At the HSE06 ΔSCF level, a P atom (bonded to 4 In at 2.60 to 2.69 Å; 2.6 Å from the defect's centre; 1.6 Å into the InP from the interface) at an In dangling bond (backed by two P and one O) (charge +1; 0.6 Å into the InP from the interface) in a stack of Al2O3 on In-terminated InP(001) (remark: atoms' shifts narrowly missed their lab check; one small model of the interface; the defect has rebonded away from its first site) shows a core-level P 2p binding-energy shift (relative to the mean line inside the InP without the defect) of 0.62 eV.
According to PBEsol, a single Pt adatom on monolayer 1T-ZrS2 (remark: the same calculation in r2SCAN+rVV10 missed its lab check on barriers) has a hopping diffusion barrier in the easiest direction of 0.731 eV.